When the reaction CH3CH2C* → CH3CHC* + H* on N/Ti-terminated TiN(100) is calculated with rev-vdW-DF2 (remark: this method missed its lab check), the activation barrier relative to the adsorbed reactant is 0.95 eV.

We ran optB88-vdW//rev-vdW-DF2 on the reaction CH3C(CH2)NCHCNC* → CH3C(CH2)NCHC* + CN* on Ni-terminated δ-Ni2Si(100) (axes b < a < c) (remark: the same calculation in rev-vdW-DF2 missed its lab check) and found that its activation barrier relative to the adsorbed reactant is 0.81 eV.

We ran RPBE//rev-vdW-DF2 on the decomposition of adsorbed Ta(NH2)Cl to adsorbed Ta(NH2) and adsorbed Cl on the nitrogen-terminated (10-11) face of ε-TaN and found that its activation barrier relative to the adsorbed reactant is 0.79 eV.

We ran rev-vdW-DF2 on the reaction Mo(NH3)F3* → Mo(NH3)F2* + F* on Mo/N-terminated β-Mo2N(001) (remark: this method missed its lab check) and found that its activation barrier relative to the adsorbed reactant is 0.35 eV.

When the reaction Al(Me-amd)Cl2* → Al(Me-amd)Cl* + Cl* on Al-terminated θ-CuAl2(001) (Me-amd: N,N'-dimethylacetamidinate) is calculated with RPBE//rev-vdW-DF2, the activation barrier relative to the adsorbed reactant is 0.39 eV and the transition-state energy referenced to the vapour-phase reactant is 0.26 eV.

We ran r2SCAN+rVV10//rev-vdW-DF2 on cyclo[CH(O)CHCHCHCH]_ads → cyclo[CCHCH(O)CHCH]_ads + H_ads at the iridium (211) surface (remark: the same calculation in rev-vdW-DF2 missed its lab check) and found that its activation barrier relative to the adsorbed reactant is 1.02 eV.

We ran optB88-vdW//rev-vdW-DF2 on the reaction CHCCHCHC* → CCHCHC* + CH* on Rh(111) (remark: the same calculation in rev-vdW-DF2 missed its lab check) and found that its activation barrier relative to the adsorbed reactant is 0.89 eV.

We ran r2SCAN+rVV10//rev-vdW-DF2 on the reaction Si2H6* → 2 SiH3* on Mo/Si-terminated tetragonal MoSi2(110) (remark: the same calculation in rev-vdW-DF2 missed its lab check; an adsorbate has partly split; it probably has a faster way to split) and found that its activation barrier relative to the adsorbed reactant is 0.46 eV.

We ran r2SCAN+rVV10//rev-vdW-DF2 on SiBr2(ads) → SiBr(ads) + Br(ads) on Si-terminated Mo3Si(110) (remark: the same calculation in rev-vdW-DF2 missed its lab check) and found that its activation barrier relative to the adsorbed reactant is 0.33 eV and its transition-state energy referenced to the vapour-phase reactant is -2.47 eV.

When the elementary step *Hf(NH2)I2 → *Hf(HI)(NH)I on the Hf/N-terminated (100) surface of HfN is calculated with RPBE//rev-vdW-DF2 (remark: the program warned about an electronic state), the activation barrier relative to the adsorbed reactant is 2.03 eV.

When CH3CHCH* ⟶ CH3CCH* + H* at the Al-terminated (110) facet of γ-phase TiAl is calculated with RPBE//rev-vdW-DF2 (remark: the saddle is mainly another motion than the bond's breaking), the activation barrier relative to the adsorbed reactant is 0.68 eV.

We ran RPBE//rev-vdW-DF2 on the reaction Mo(PhEt)2* → Mo(cyclo[C(CHCH3)CHCHCHCHCH])(PhEt)* + H* on Mo(110) precovered with 4.6 CN per nm² (1.75 nm² cell, PhEt: ethylbenzene) (remark: the reactant is unbound in this method, so this means little) and found that its activation barrier relative to the adsorbed reactant is 0.73 eV.

We ran r2SCAN+rVV10//rev-vdW-DF2 on the reaction Ru(EtCp)(dmpd)* → Ru(CH3C(CH)CHC(CH2)CH3)(EtCp)* + H* on Ru(0001) precovered with 7.5 NH per nm² (1.59 nm² cell, dmpd: 2,4-dimethylpentadienyl) (remark: the same calculation in rev-vdW-DF2 missed its lab check on clean surfaces' barriers) and found that its activation barrier relative to the adsorbed reactant is 0.48 eV.

When the reaction Sc(Me-amd)2* → Sc(CH3NC(CH3)NCH2)(Me-amd)* + H* on Al/Sc-terminated Al3Sc(111) (Me-amd: N,N'-dimethylacetamidinate) is calculated with r2SCAN+rVV10//rev-vdW-DF2 (remark: the same calculation in rev-vdW-DF2 missed its lab check), the activation barrier relative to the adsorbed reactant is 1.00 eV.

We ran r2SCAN+rVV10//rev-vdW-DF2 on SiH3N(CH3)2(ads) → SiH2N(CH3)2(ads) + H(ads) on Si-terminated NbSi2(10-12) (remark: the same calculation in rev-vdW-DF2 missed its lab check; it probably has a faster way to split) and found that its activation barrier relative to the adsorbed reactant is 0.06 eV and its transition-state energy referenced to the vapour-phase reactant is -1.78 eV.

We ran r2SCAN+rVV10//rev-vdW-DF2 on Al(N(CH3)3)* → Al* + N(CH3)3* on the W(110) surface (remark: the same calculation in rev-vdW-DF2 missed its lab check; the barrier may be too low, as DFT didn't follow the whole path) and found that its activation barrier relative to the adsorbed reactant is 1.18 eV.

We ran RPBE//rev-vdW-DF2 on the fragmentation of adsorbed Al(C2H5)(CH3O) into Al(CH3O) and C2H5 adspecies on Al-terminated Al3Ta(110) and found that its activation barrier relative to the adsorbed reactant is 1.15 eV.

When the bond-breaking step that turns adsorbed COH into adsorbed CO plus hydrogen adatom on Ni/Si-terminated NiSi(111) is calculated with r2SCAN+rVV10//rev-vdW-DF2 (remark: the same calculation in rev-vdW-DF2 missed its lab check), the activation barrier relative to the adsorbed reactant is 0.46 eV.

When the reaction Al(N(CH3)2)(acac)* → Al(N(CH3)2)* + acac* on Al-terminated RuAl(100) (acac: acetylacetonate) is calculated with RPBE//rev-vdW-DF2, the activation barrier relative to the adsorbed reactant is 1.64 eV.

We ran rev-vdW-DF2 on decomposition of adsorbed SiCl(CH3)3 to adsorbed SiCl(CH3)2 and adsorbed CH3 on the Co(0001) surface (remark: this method missed its lab check; the path may rise further; only an estimate, as no saddle converged; further bonds break past the saddle) and found that its activation barrier relative to the adsorbed reactant is 0.96 eV and its transition-state energy referenced to the vapour-phase reactant is 0.41 eV.

When CH3CH(ads) → CH2CH(ads) + H(ads) on Si-terminated TaSi2(10-12) is calculated with rev-vdW-DF2 (remark: this method missed its lab check), the activation barrier relative to the adsorbed reactant is 0.65 eV.

When the surface step CH3C(C)OH(ads) → CH3C(C)O(ads) + H(ads) on CsCl-structured RuSi(110) with mixed Ru/Si termination is calculated with r2SCAN+rVV10//rev-vdW-DF2 (remark: the same calculation in rev-vdW-DF2 missed its lab check), the activation barrier relative to the adsorbed reactant is 0.67 eV.

We ran optB88-vdW//rev-vdW-DF2 on Ir(CH2CHCH2)(CO)* → Ir(CO)* + CH2CHCH2* on Al/Ir-terminated IrAl(110) (remark: the same calculation in rev-vdW-DF2 missed its lab check) and found that its activation barrier relative to the adsorbed reactant is 1.19 eV.

We ran optB88-vdW//rev-vdW-DF2 on SiH2(ads) → SiH(ads) + H(ads) on Si-terminated CoSi2(111) (remark: the same calculation in rev-vdW-DF2 missed its lab check) and found that its activation barrier relative to the adsorbed reactant is 0.92 eV.

We ran RPBE//rev-vdW-DF2 on the elementary step Ti(CH3)Cl2* → TiCl2* + CH3* over the Si termination of C49-TiSi2(021) indexed with a < c < b (remark: the surface itself rearranges; the top lies below the separated reactants or products) and found that its activation barrier relative to the adsorbed reactant is -0.09 eV.

When the reaction Ni(CH3N(CH3)CHCH(CH3)O)(dmap)* → Ni(dmap)* + CH3N(CH3)CHCH(CH3)O* on Si-terminated NiSi2(111) (dmap: 1-dimethylamino-2-propoxide) is calculated with optB88-vdW//rev-vdW-DF2 (remark: the same calculation in rev-vdW-DF2 missed its lab check; an earlier saddle may be higher), the activation barrier relative to the adsorbed reactant is 0.06 eV.

We ran RPBE//rev-vdW-DF2 on the reaction Ni(EtCp)* → Ni(cyclo[C(CHCH3)CHCHCHCH])* + H* on Al/Ni-terminated NiAl(110) and found that its activation barrier relative to the adsorbed reactant is 1.18 eV.

We ran rev-vdW-DF2 on the splitting of adsorbed SiClN(CH3)2 into adsorbed SiN(CH3)2 and one chlorine adatom on the silicon-terminated (210) face of TiSi (axis lengths b < c < a) (remark: this method missed its lab check) and found that its activation barrier relative to the adsorbed reactant is 0.09 eV.

When CH2CHCH2* → CH2CHCH* + H* on Si-precovered Co/Si-terminated CoSi(100) (13.7 Si/nm²) (1.17 nm² of surface per periodic cell) is calculated with optB88-vdW//rev-vdW-DF2 (remark: the same calculation in rev-vdW-DF2 missed its lab check on clean surfaces' barriers; the surface itself rearranges; the layer rearranges into a higher form than its reference, and a lower one may exist; the barrier may be far too high, as the path may not begin at the reactant's lowest pose), the activation barrier relative to the adsorbed reactant is 1.90 eV.

When CHNH2* dissociation to CNH2* + H* on Si-terminated IrSi(011) (cell axes ordered b < a < c) is calculated with optB88-vdW//rev-vdW-DF2 (remark: the same calculation in rev-vdW-DF2 missed its lab check), the activation barrier relative to the adsorbed reactant is 1.17 eV.